Compound  Space group  System  Functional  Remark  E$_{f}$ [eV per atom]  observed
CdZnSSe  P3m1, trigonal  -  LDA  doubtful: it includes the strain energy of another functional's geometry  -0.62  -
Ta4Nb3MoC6  Pm  -  PET-OMat-S (machine-learned potential)  -  -0.53  -
Bi2Sb2As3Br3  Cm  -  PET-MAD-S 1.6 (machine-learned potential)  doubtful: it includes the strain energy of another functional's geometry  -0.20  -
HfZrZn intermetallic  I4mm, tetragonal  -  MACE-MPA-0 (machine-learned potential)  -  -0.19  -
HfZrCN  P3m1  -  r2SCAN  doubtful: it includes the strain energy of another functional's geometry  -1.42  -
Pb2Si3C5  C2  -  LDA  doubtful: it includes the strain energy of another functional's geometry  0.50  -
FeNi$_{2}$ intermetallic  I4/mmm, tetragonal  -  PET-OMat-S (machine-learned potential)  -  -0.05  -
Hf4GeSiN8  C2/m  -  SevenNet-l3i5 (machine-learned potential)  -  -1.13  -
Al$_{4}$Ga$_{8}$C$_{3}$ (aluminum gallium carbide)  C2, monoclinic  -  PBE  -  0.28  -
CuCo2S4  Fd-3m  -  PBE  -  -0.42  -
InTe  P63/mmc  sheet, 1 layer  PBE+D3(BJ)  -  -0.19  -
Nb$_{2}$AsP  Imm2, orthorhombic  -  PBEsol  doubtful: it includes the strain energy of another functional's geometry  -0.87  -
LuYO$_{3}$ (lutetium yttrium oxide)  Cm, monoclinic  -  r2SCAN  -  -3.81  -
In$_{3}$GaAl$_{4}$N$_{8}$ (indium gallium aluminum nitride)  P1, triclinic  -  BLYP  doubtful: it includes the strain energy of another functional's geometry  -0.84  -
Pd$_{2}$Ni$_{5}$ intermetallic  C2/m, monoclinic  -  PET-OMat-S (machine-learned potential)  -  0.03  -
In6Te3Se2S  P3m1  -  PBE+D3  doubtful: it includes the strain energy of another functional's geometry  -0.42  -
C49-TiSi$_{2}$  -  -  revPBE  doubtful: it includes the strain energy of another functional's geometry  -0.53  TiSi2 (orthorhombic, Fddd): formation enthalpy = -42.9 kcal/mol
Ba$_{3}$GeO$_{5}$  I4/mcm, tetragonal  -  PBE  doubtful: it includes the strain energy of another functional's geometry  -2.46  -
GeSb$_{2}$Te$_{4}$  R3m, rhombohedral  -  r2SCAN  doubtful: it includes the strain energy of another functional's geometry  -0.09  GeSb2Te4 (layered tetradymite-like, R-3m): formation enthalpy = -79.14 kJ/mol (298 K, silver-saturated, extrapolated from 455-505 K, EMF of galvanic cells)
CoCu$_{4}$ intermetallic  C2/m, monoclinic  -  PET-OMat-S (machine-learned potential)  -  0.10  -
Ge$_{5}$C$_{3}$  P-43m, cubic  -  PW91  -  0.64  -
WMoB4  P-6m2  -  PBE  -  -0.39  -
HfSnS$_{4}$ (hafnium tin sulfide)  C2/m, monoclinic  2D slab, 1 ML  PW91  doubtful: it includes the strain energy of another functional's geometry  -0.93  -
ZrHfTi$_{2}$N$_{4}$ (zirconium hafnium titanium nitride)  C2/m, monoclinic  -  MACE-MPA-0 (machine-learned potential)  -  -1.74  -
GeSiO$_{4}$  Pmn2$_{1}$, orthorhombic  -  SevenNet-0+D3(BJ) (machine-learned potential)  -  -2.24  -
hexagonal Li$_{3}$P  -  -  r2SCAN  doubtful: it includes the strain energy of another functional's geometry  -0.79  -
Sr$_{3}$Zr$_{2}$SnO$_{9}$ (strontium zirconium tin oxide)  Cmmm, orthorhombic  -  r2SCAN  -  -3.19  -
Hg$_{4}$S$_{2}$SeTe  Cm, monoclinic  -  PBEsol  -  -0.15  -
AlB$_{2}$ (aluminum boride)  P6/mmm, hexagonal  -  AM05  doubtful: it includes the strain energy of another functional's geometry  -0.07  formation enthalpy = -67 kJ/mol (hexagonal)
In$_{2}$Ga$_{3}$AlAs$_{3}$P$_{3}$  P1, triclinic  -  LDA  -  -0.34  -
PaPt$_{3}$ intermetallic  P6$_{3}$/mmc, hexagonal  -  PBEsol  -  -1.01  -
InSb$_{2}$Ga$_{6}$Al$_{3}$P$_{12}$  C2, monoclinic  -  r2SCAN  -  -0.31  -